formula	symmetry	case	theory	remark	result
Nb2Ni	C2/m	-	DFT (PBEsol)	-	mean atomic volume 15 Å3/atom
CsRbPb2Bi2	Imm2	(010) surface, 7.0 Å film	PET-OMAD-S (machine-learned potential)	-	surface energy 0.2 J/m2
HgBeS2 (11-20)	R3m, no. 160	3.7 Å film	HSE06+BSE	-	binding energy of the first direct exciton 1.524 eV; E_opt (first bright exciton) 2.010 eV
Zn2BeMgTe4 (11-20)	P3m1, no. 156	6.4 Å film	DFT (PBEsol)	-	surface energy 0.3 J/m2
BiIn2Ni2	P3m1, no. 156	neutral interstitial nickel, 30-atom cell	DFT (PBEsol)	-	electronic density of states near the Fermi level (within about 0.4 eV) 0.487 states/eV per atom
Fe3PtNi8	P2/m	neutral Fe-on-Ni antisite (site 5 of 5), 24-atom cell, from the pure elements	DFT (PBEsol)	-	energy of formation 0.2 eV
Mo2S3Se	Pmc21	neutral Cu interstitial, 24-atom cell, from the pure elements	r²SCAN+D3(BJ)	-	energy of formation 1.2 eV
Ni2Hf3Si4	C2/m, no. 12	germanium on the silicon site (3-fold site), 1 in 12	DFT (PBEsol)	-	electronic density of states near the Fermi level (within about 0.4 eV) 0.372 states/eV per atom
CuNiTe4	P2/m, no. 10	-	DFT-LDA	-	calculated E_gap 0.0 eV
MgMoN2	P63/mmc	Te substituting for Mo, 1 in 8	DFT (PBEsol)	-	substitution energy E_sub 7.8 eV
Li2HfCl6	R-3	-	r²SCAN+D3(BJ)	-	harmonic average of the effective mass of holes over crystal directions 1.454 m_0
Pd12Ca	P6/mmm, no. 191	cadmium on the palladium site (15-fold site), 8.33% Cd	N12	doubtful	electronic density of states near the Fermi level (within about 0.4 eV) 1.274 states/eV per atom
BiScCa2O6	P2_1/c, no. 14	arsenic on the bismuth site, 1 in 4	r²SCAN+D3(BJ)	-	calculated largest energy gap near the Fermi level 2.586 eV; calculated gap between the highest occupied and lowest unoccupied levels 2.586 eV
VTi9Si6	P312, no. 149	neutral interstitial oxygen atom, 32-atom cell	r2SCAN meta-GGA	-	electronic density of states near the Fermi level (within about 0.4 eV) 0.591 states/eV per atom
ordered BaY2Se1.5S1.5	C2/m, no. 12	-	r2SCAN meta-GGA	-	formation enthalpy -2.2 eV/atom
AlGaNAs (100)	Pmn2_1, no. 31	8.7 Å film	DFT (PBEsol)	-	conduction band minimum below the vacuum level 4.0 eV